PET-OMat-S (machine-learned potential) predicts that ScCoTeSe (space group P3m1) (remark: without LO-TO splitting) has a highest optical phonon frequency at Γ of 241 1/cm.

PET-OMAD-S (machine-learned potential) predicts that Li$_{2}$ScAg$_{2}$ (space group #12) (remark: without LO-TO splitting) has a highest optical phonon frequency at Γ of 405 1/cm.

MACE-MPA-0 (machine-learned potential) predicts that RhCo (space group #38) (remark: without LO-TO splitting) has a highest optical phonon frequency at Γ of 224 1/cm.

PET-OMat-S (machine-learned potential) predicts that ordered NiGe$_{0.5}$Si$_{0.5}$ (space group #4) (remark: without LO-TO splitting) has a highest optical phonon frequency at Γ of 356 1/cm.

EAM (force field) predicts that Fe3Co2Ni (space group Cmmm) (remark: doubtful: it relaxed to a cell whose proportions differ from the given one's by over 8%; without LO-TO splitting) has a highest optical phonon frequency at Γ of 310 1/cm.

PBE gives CsTlClI (space group #99) (remark: without LO-TO splitting) a highest optical phonon frequency at Γ of 115 1/cm.

MACE-MPA-0 (machine-learned potential) predicts that Fe$_{2}$CoNi (space group #123) (remark: without LO-TO splitting) has a highest optical phonon frequency at Γ of 230 1/cm.

PBE gives NaCaLaI$_{6}$ (space group #149) (remark: without LO-TO splitting) a highest optical phonon frequency at Γ of 151 1/cm.

PBE predicts that LiFeF$_{4}$ (space group #65) (remark: not the ground state; without LO-TO splitting) has a highest optical phonon frequency at Γ of 514 1/cm.

PET-OMat-S+D3(BJ) (machine-learned potential) predicts that Cd2HgCl6 (space group C2/m) (remark: without LO-TO splitting) has a highest optical phonon frequency at Γ of 222 1/cm.

PET-MAD-S 1.6+D3(BJ) (machine-learned potential) predicts that ordered Zr$_{0.5}$Ti$_{0.5}$PtSi (space group #31) (remark: without LO-TO splitting) has a highest optical phonon frequency at Γ of 418 1/cm.

PET-OMat-S (machine-learned potential) gives CoPtSi$_{2}$ (space group #26) (remark: without LO-TO splitting) a highest optical phonon frequency at Γ of 408 1/cm.